DFT results

r²SCAN+U predicts that BaCoF5 in P212121 has a ⟨q_Bader⟩(Ba) of 1.77 e, a ⟨q_Bader⟩(Co) of 1.98 e and a ⟨q_Bader⟩(F) of -0.75 e.
r²SCAN+U gives chromium oxide (Cr4O7) in P-1, triclinic a ⟨q_Bader⟩(Cr) of 1.98 e and a ⟨q_Bader⟩(O) of -1.13 e.
r²SCAN+rVV10 predicts that Rb2Ag2PuSe4 in C2/m has a ⟨q_Bader⟩(Rb) of 0.79 e, a ⟨q_Bader⟩(Ag) of 0.22 e, a ⟨q_Bader⟩(Pu) of 1.80 e and a ⟨q_Bader⟩(Se) of -0.96 e.
r²SCAN predicts that titanium gallium carbide (Ti5Ga2C3) in R-3m, rhombohedral has a ⟨q_Bader⟩(Ti) of 1.58 e, a ⟨q_Bader⟩(Ga) of -0.95 e and a ⟨q_Bader⟩(C) of -2.00 e.
r²SCAN predicts that Ba3Sb2O6 in C2/m, monoclinic has a ⟨q_Bader⟩(Ba) of 1.57 e, a ⟨q_Bader⟩(Sb) of 1.81 e and a ⟨q_Bader⟩(O) of -1.39 e.
r²SCAN gives the Y-Ru-Pd compound Y3Ru2Pd in P4/mmm, tetragonal a ⟨q_Bader⟩(Y) of 1.55 e, a ⟨q_Bader⟩(Ru) of -1.62 e and a ⟨q_Bader⟩(Pd) of -1.40 e.
r²SCAN predicts that scandium hafnium tantalum nitride (Sc2Hf3TaN6) in C2/m, monoclinic has a ⟨q_Bader⟩(Sc) of 1.76 e, a ⟨q_Bader⟩(Hf) of 2.11 e, a ⟨q_Bader⟩(Ta) of 1.90 e and a ⟨q_Bader⟩(N) of -1.96 e.
r²SCAN+rVV10 gives RhSbS4 in C2/m, monoclinic a ⟨q_Bader⟩(Rh) of 0.64 e, a ⟨q_Bader⟩(Sb) of 1.65 e and a ⟨q_Bader⟩(S) of -0.57 e.
r²SCAN gives lanthanum ruthenium zinc carbide (La2Ru2Zn2C) in C2/m, monoclinic a ⟨q_Bader⟩(La) of 1.47 e, a ⟨q_Bader⟩(Ru) of -0.48 e, a ⟨q_Bader⟩(Zn) of -0.44 e and a ⟨q_Bader⟩(C) of -1.09 e.
r²SCAN predicts that Gd11Y5O24 in C2 has a ⟨q_Bader⟩(Gd) of 2.12 e, a ⟨q_Bader⟩(Y) of 2.22 e and a ⟨q_Bader⟩(O) of -1.43 e.
r²SCAN gives the Ho-Mg-In compound HoMgIn in P-62m, hexagonal a ⟨q_Bader⟩(Ho) of 1.38 e, a ⟨q_Bader⟩(Mg) of 1.37 e and a ⟨q_Bader⟩(In) of -2.75 e.
r²SCAN gives Pd7AuSe2 in I4/mmm a ⟨q_Bader⟩(Pd) of 0.06 e, a ⟨q_Bader⟩(Au) of -0.18 e and a ⟨q_Bader⟩(Se) of -0.12 e.
r²SCAN predicts that W2Ru5AlB2 in P4/mbm has a ⟨q_Bader⟩(W) of 0.95 e, a ⟨q_Bader⟩(Ru) of -0.74 e, a ⟨q_Bader⟩(Al) of 2.09 e and a ⟨q_Bader⟩(B) of -0.15 e.
r²SCAN predicts that the Y-Co-Ag compound Y12Co6Ag in Im-3, cubic has a ⟨q_Bader⟩(Y) of 1.22 e, a ⟨q_Bader⟩(Co) of -1.84 e and a ⟨q_Bader⟩(Ag) of -2.13 e.
r²SCAN predicts that magnesium hafnium antimonide (MgHfSb) in P4/nmm, tetragonal has a ⟨q_Bader⟩(Mg) of 1.55 e, a ⟨q_Bader⟩(Hf) of 0.44 e and a ⟨q_Bader⟩(Sb) of -1.98 e.
r²SCAN gives the Ca-Mg-Zn-Ga compound CaMgZn2Ga2 in P-3m1, trigonal a ⟨q_Bader⟩(Ca) of 1.37 e, a ⟨q_Bader⟩(Mg) of 1.58 e, a ⟨q_Bader⟩(Zn) of -0.61 e and a ⟨q_Bader⟩(Ga) of -0.86 e.
r²SCAN predicts that strontium yttrium neptunium oxide (SrYNpO6) in P-31c, trigonal has a ⟨q_Bader⟩(Sr) of 1.70 e, a ⟨q_Bader⟩(Y) of 2.23 e, a ⟨q_Bader⟩(Np) of 2.90 e and a ⟨q_Bader⟩(O) of -1.14 e.
r²SCAN+U predicts that orthorhombic ErVO3 has a ⟨q_Bader⟩(Er) of 2.19 e, a ⟨q_Bader⟩(V) of 1.93 e and a ⟨q_Bader⟩(O) of -1.37 e.
r²SCAN predicts that the Mg-Ga-Al compound MgGaAl6 in Amm2, orthorhombic has a ⟨q_Bader⟩(Mg) of 1.55 e, a ⟨q_Bader⟩(Ga) of -1.00 e and a ⟨q_Bader⟩(Al) of -0.09 e.
r²SCAN gives the Rh-Al compound Rh8Al in I4/mmm, tetragonal a ⟨q_Bader⟩(Rh) of -0.26 e and a ⟨q_Bader⟩(Al) of 2.05 e.
r²SCAN predicts that the Ni-Pt-Al compound Ni5Pt6Al in C2/m, monoclinic has a ⟨q_Bader⟩(Ni) of 0.40 e, a ⟨q_Bader⟩(Pt) of -0.70 e and a ⟨q_Bader⟩(Al) of 2.20 e.
r²SCAN+rVV10 gives gallium tin telluride (Ga2SnTe4) in Cccm, orthorhombic a ⟨q_Bader⟩(Ga) of 0.68 e, a ⟨q_Bader⟩(Sn) of 0.82 e and a ⟨q_Bader⟩(Te) of -0.55 e.
r²SCAN gives AcRuSiH in P4/nmm, tetragonal a ⟨q_Bader⟩(Ac) of 1.83 e, a ⟨q_Bader⟩(Ru) of -1.07 e, a ⟨q_Bader⟩(Si) of -0.01 e and a ⟨q_Bader⟩(H) of -0.75 e.
r²SCAN+U+rVV10 predicts that potassium manganese chloride (K3Mn2Cl9) in C2/c, monoclinic has a ⟨q_Bader⟩(K) of 0.89 e, a ⟨q_Bader⟩(Mn) of 1.59 e and a ⟨q_Bader⟩(Cl) of -0.65 e.